HfZrTi4N6 (P3m1), neutral N vacancy (site 2 of 6), 48-atom cell; r²SCAN; avg. 1NN radial relaxation around the defect (+ outward, − inward): 0.042 Å; maximum displacement of a host atom from its unrelaxed position: 0.073 Å
Y8SbAs3Te4 (R-3m, no. 166), neutral Sb-on-As antisite defect (Sb_As), 32-atom supercell; r²SCAN; avg. 1NN radial relaxation around the defect (+ outward, − inward): 0.120 Å; maximum displacement of a host atom from its unrelaxed position: 0.124 Å
Ti3WAl2C2 (P3m1, no. 156), neutral missing C atom (v_C) (next to 6 Ti), 32-atom supercell; r²SCAN; avg. 1NN radial relaxation around the defect (+ outward, − inward): 0.066 Å; maximum displacement of a host atom from its unrelaxed position: 0.066 Å
SrLa4Te5 (I4/mmm), neutral Te vacancy (next to 2 La and 4 Sr), 30-atom cell; r²SCAN; avg. 1NN radial relaxation around the defect (+ outward, − inward): -0.027 Å; maximum displacement of a host atom from its unrelaxed position: 0.141 Å
InGa3Al2As6 (Pm, no. 6), neutral missing As atom (v_As) (site 2 of 6), 48-atom supercell; r²SCAN; avg. 1NN radial relaxation around the defect (+ outward, − inward): -0.184 Å; maximum displacement of a host atom from its unrelaxed position: 0.446 Å
Y2Ni2O7 (Fd-3m, no. 227), neutral missing O atom (v_O) (next to 4 Y), 44-atom supercell; r²SCAN; avg. 1NN radial relaxation around the defect (+ outward, − inward): 0.026 Å; maximum displacement of a host atom from its unrelaxed position: 0.074 Å
ScZrSi (P4/nmm, no. 129), neutral Sc-on-Zr antisite defect (Sc_Zr), 24-atom supercell; r²SCAN; avg. 1NN radial relaxation around the defect (+ outward, − inward): -0.008 Å; maximum displacement of a host atom from its unrelaxed position: 0.023 Å
SrCa2Au (P4mm, no. 99), neutral Sr-on-Ca antisite defect (Sr_Ca) (next to 4 Au, 8 Ca and 1 Sr), 32-atom supercell; GGA-PBEsol; avg. 1NN radial relaxation around the defect (+ outward, − inward): 0.042 Å; maximum displacement of a host atom from its unrelaxed position: 0.057 Å